First-principles data

Calculations on AgCu2Sn [I-4m2, #119] with PET-OMat-S (machine-learned potential) yield a lowest zone-center optical phonon frequency (negative if imaginary) of 80.12 1/cm.
Calculations on MoPt [Pmma, #51] with DFT (r2SCAN) yield a longest Pt bond length in the first coordination shell of 2.832 Å.
Calculations on Ca3MoO6 [R3, #146] with DFT (PBEsol) yield a Voigt–Reuss–Hill shear modulus of 53.05 GPa, a polycrystalline Young's modulus (Hill) of 137.7 GPa, a stiffness matrix element C11 of 216.9 GPa, a stiffness matrix element C12 of 102.7 GPa and a stiffness matrix element C13 of 70.81 GPa.
With PET-OMAD-S (machine-learned potential), we obtain for Ag3Cu2 [C2/m, #12] a Voigt–Reuss–Hill shear modulus of 29.88 GPa, a polycrystalline Young's modulus (Hill) of 83.20 GPa, a maximum zone-centre vibrational frequency of the computational cell of 192.8 1/cm, a Poisson's ratio νH in the Hill approximation of 0.393, an isotropic aggregate VP of 4.056 km s⁻¹ and an isotropic aggregate VS of 1.706 km s⁻¹.
With DFT (PBEsol), we obtain for Y2ScN2 [Cm, #8] a cell volume per atom of 17 Å3/atom.
Calculations on Mg2PI [R3m, #160] with DFT (r2SCAN) yield a cell volume per atom of 26 Å3/atom.
With r2SCAN+rVV10, we obtain for NbPt3 [Fmmm] an electronic density of states near the Fermi level (within about 0.4 eV) of 0.511 states/eV per atom.
Calculations on HfTiRuPtSb2 [Cc, #9] ([010] axis strained uniaxially by +2.4%) with DFT (r2SCAN) yield a longest Ti bond length in the first coordination shell of 3.250 Å and an average lateral strain of -0.697 %.